Computed values

| crystal | symmetry | case | measured | method | remark | result |
|---|---|---|---|---|---|---|
| Mn1 Ni2 | C2/m, monoclinic | - | - | PET-OMat-S (machine-learned potential) | - | shear modulus (Hill average) 65.03 GPa; Young's modulus (Hill average) 168.7 GPa; Poisson's ratio (Hill average) 0.297; longitudinal speed of sound in a polycrystal 5.227 km/s; transverse speed of sound in a polycrystal 2.809 km/s; elastic Debye temperature 412.8 K |
| Ag4 Ni5 | I4/mmm, tetragonal | - | - | EAM (force field) | - | shear modulus (Hill average) 31.88 GPa; Young's modulus (Hill average) 86.81 GPa; elastic constant C11 117.9 GPa; elastic constant C12 88.87 GPa; elastic constant C13 101.2 GPa; elastic constant C33 130.7 GPa |
| Na2 S3 Si1 | Cmc21, orthorhombic | - | - | PET-MAD-S 1.6 (machine-learned potential) | - | shear modulus (Hill average) 12.91 GPa; Young's modulus (Hill average) 34.14 GPa; Poisson's ratio (Hill average) 0.322; longitudinal speed of sound in a polycrystal 4.987 km/s; transverse speed of sound in a polycrystal 2.553 km/s; elastic Debye temperature 296.0 K |
| Fe2 Ga5 In1 Y8 | I4/mmm, tetragonal | - | - | PET-OMat-S (machine-learned potential) | - | shear modulus (Hill average) 30.20 GPa; Young's modulus (Hill average) 76.70 GPa; elastic constant C11 105.0 GPa; elastic constant C12 19.94 GPa; elastic constant C13 44.04 GPa; elastic constant C33 74.49 GPa |
| MnPdGa2 | P4/mmm | - | - | MACE-MPA-0 (machine-learned potential) | not the ground state | shear modulus (Hill average) 24.92 GPa; Young's modulus (Hill average) 69.55 GPa; elastic constant C11 147.5 GPa; elastic constant C12 72.82 GPa; elastic constant C13 113.0 GPa; elastic constant C33 123.6 GPa |
| half-Heusler TiNiSn | F-43m | - | shear modulus = 67.5 GPa (half-Heusler, isotropic polycrystal, printed as c44, RUS), Young's modulus = 171.6 GPa (half-Heusler, polycrystal, hot-pressed, RUS) | BLYP | - | shear modulus (Hill average) 65.40 GPa; Young's modulus (Hill average) 166.6 GPa; elastic constant C11 207.6 GPa; elastic constant C12 79.94 GPa; elastic constant C44 66.45 GPa |
| Rb4KNaLi2Te4 | I-42m | on the lattice of Rb4NaAgLi2Te4 | - | DFT (PBEsol) | - | shear modulus (Hill average) 8.59 GPa; Young's modulus (Hill average) 23.20 GPa; elastic constant C11 44.91 GPa; elastic constant C12 12.02 GPa; elastic constant C13 21.18 GPa |
| Hg1 In1 Sb1 Se1 | R3m, rhombohedral | - | - | WC | - | shear modulus (Hill average) 17.17 GPa; Young's modulus (Hill average) 46.01 GPa; elastic constant C11 74.52 GPa; elastic constant C12 35.16 GPa; elastic constant C13 32.21 GPa; elastic constant C33 82.36 GPa |